Calculated properties

SbBN2 (Pmmn) / PBEsol / density of states within about 0.2 eV of the Fermi energy 0.265 states/eV per atom
PtZnAl4 (I422, tetragonal), -0.8% uniaxial strain along [001] / PBEsol / density of states within about 0.2 eV of the Fermi energy 0.343 states/eV per atom